Within transition-state theory on rev-vdW-DF2//r2SCAN+rVV10, the reaction H* + H* → H2(g) (recombinative desorption) at two neighbouring top atoms (Ga-H and Ga-H) on H-covered Al0.25Ga0.75N(0001) (H on three top atoms in four, 1.04 nm² cell) (remark: r2SCAN+rVV10 missed its lab check on barriers; one random arrangement of the alloy) is found to have a log10 of the rate constant of crossing the barrier in s⁻¹ (700 °C) of 2.2, a log10 of the rate constant of crossing the barrier in s⁻¹ (900 °C) of 4.4 and a log10 of the rate constant of crossing the barrier in s⁻¹ (1100 °C) of 5.9.

Within rev-vdW-DF2 on r2SCAN+rVV10 geometries, Mo (single atom) / free-standing pristine 1L 1H-WSe2 (remark: not checked against measurements; assumes that the spin changes freely; a lower state that displaces an atom of the sheet isn't counted) is found to have a barrier to pass through the sheet from its deepest site of 1.04 eV.

Within r2SCAN + T-matrix and Boltzmann transport, a Sn-on-Zn substitution (Sn(Zn)) in zinc-blende ZnSe (defect charge +2, conc. 1E20 cm-3, temp. 300 K, relaxation-time approx., w/o free-carrier scattering) (remark: this method missed its lab check on dopants that give free carriers; the defect's scattering is probably a little low; the change in the bonds probably reaches beyond the atoms calculated) is found to have a phonon frequency (below which 50% of the heat is carried) of 1.3 THz and a phonon mean free path (below which 50% of the heat is carried) of 130 nm.

Within r2SCAN+rVV10, the etch step (*O)2Si(OH)2 + H3PO4(g) → (*O)Si(OH)2(OPO(OH)2) + *OH (H3PO4 breaking the Si-O back bond) on (0001)-oriented α-quartz (SiO2) with 9.7 × 10¹⁴ geminal surface hydroxyls per cm² (1.44 nm² surface cell) (remark: this method missed its lab check on barriers) is found to have an activation barrier (from the adsorbed state) of 1.80 eV, a transition-state energy (relative to the separated reactants) of 0.77 eV and a reverse barrier of 0.75 eV.

Interstitial H next to interstitial N in wurtzite AlN [P63mc] (in its lowest form at each charge) was studied in r2SCAN (remark: not checked against measurements), where its lowest principal value of the elastic dipole (positive if it expands the crystal) (charge 0) equals 10.4 eV, its middle principal value of the elastic dipole (positive if it expands the crystal) (charge 0) equals 16.4 eV and its highest principal value of the elastic dipole (positive if it expands the crystal) (charge 0) equals 19.7 eV.

gaseous Mo(CF3)Cl5⁻ (doublet, anion of: pentachloro(trifluoromethyl)molybdenum) was studied in ωB97X-D3(BJ), where its zero-point energy equals 0.554 eV.

Within ωB97M-V//ωB97X-D3(BJ), the gas-phase dissociative ionization e⁻ + GaF2(OH) → GaF(OH) + F⁺ + 2 e⁻ (remark: not checked against measurements) is found to have a thermochemical threshold energy at 0 K of 22.61 eV.

the homogeneous gas reaction MoCl4 + SiF2 → Mo(SiClF2)Cl3 (bond insertion) was studied in PW6B95-D3(BJ)//ωB97X-D3(BJ) (remark: the same calculation in ωB97M-V missed its lab check on transition metals' reaction enthalpies), where its reaction enthalpy at 298 K equals -147.5 kJ/mol.

The reaction HBr(g) → Br(surface) + 1/2 H2(g) on Mo(110) surface carrying 3.6 adsorbed bromine atoms per nm², with no termination before adsorption (0.84 nm² surface cell) was studied in r2SCAN+rVV10 (remark: this method missed its lab check), where its mean reaction energy (from zero up to this coverage) equals -2.57 eV.

Within r2SCAN+rVV10, wurtzite Al0.67Sc0.33N doped with 8.33% Lu on the cation sites (unstressed, disorder represented by a single Al28Sc16Lu4N48 quasirandom cell) is found to have an effective coordination number of N of 3.7 and a mean bond length of N of 1.968 Å.

Within PBEsol + Boltzmann transport with a constant mean free path, TaCoSi [Pnma] (crystal structure from r2SCAN, cell edges b, a, c in order of increasing length) (remark: the same calculation in r2SCAN missed its lab check; the mean Hall coefficient's sign depends on the scattering that is assumed) is found to have an ordinary weak-field Hall coefficient at 295 K (negative if electron-like) (field along a) of -11.4 ×10⁻¹⁰ m³/C, an ordinary weak-field Hall coefficient at 295 K (negative if electron-like) (field along b) of 14.9 ×10⁻¹⁰ m³/C, an ordinary weak-field Hall coefficient at 295 K (negative if electron-like) (field along c) of 19.4 ×10⁻¹⁰ m³/C and an ordinary weak-field Hall coefficient at 295 K (negative if electron-like) (averaged over directions) of 7.63 ×10⁻¹⁰ m³/C.

A Pd-on-Si substitution (Pd(Si)) in sinoite (Si2ON2) was studied in HSE06, where its zero phonon line (hole capture at charge -2) equals 3.60 eV, its relaxation energy (hole capture at charge -2) equals 0.80 eV, its mean phonon energy (hole capture at charge -2) equals 87 meV, its lower bound on the Huang Rhys factor (hole capture at charge -2) equals 9.2, its classical barrier to nonradiative capture (hole capture at charge -2) equals 2.42 eV and its emission peak if radiative (hole capture at charge -2) equals 2.79 eV.